DFT results

crystal	symmetry	system	theory	remark	result
scandium nickel antimonide ScNi2Sb	Fm-3m	(110) surface plane, 4.4 Å film	r2SCAN meta-GGA	doubtful	DOS within ~0.2 eV of E_F 0.710 states/eV per atom
strontium titanium ruthenium oxide Sr2TiRuO6	Fm-3m	La dopant on a Sr site, 1 in 8	r2SCAN meta-GGA	-	ΔE_sub -1.78 eV
La2CrGa6 intermetallic	Fm-3m	(110) surface plane, 12.6 Å film	DFT (PBEsol)	not the ground state	surface energy 1.35 J m-2
B6P2AsSb3	P3m1	neutral B vacancy (next to 3 As and 1 Sb), 48-atom cell	HSE06 hybrid DFT	doubtful	net μ_spin per cell 0.500 Bohr magnetons; largest on-site spin moment 0.037 Bohr magnetons
mercury zinc telluride HgZn2Te3	Cc	-	r²SCAN+SOC	-	calculated widest band gap in the vicinity of the Fermi level 0.665 eV; calculated electronic gap between occupied and empty levels 0.665 eV
magnesium tin zinc oxide MgSn4ZnO6	-	neutral Zn antisite on the Sn site (site 2 of 4) in a sheet, 36-atom cell	DFT-LDA	doubtful	E_vac − E_VBM 4.97 eV
TiAl2 intermetallic	Pmmn	neutral Al antisite on the Ti site, 24-atom cell	TPSS	-	DOS within ~0.4 eV of E_F 0.656 states/eV per atom
HfPtS3Se	Pm	-	HSE06+D3	-	average spacing between adjacent layers 6.009 Å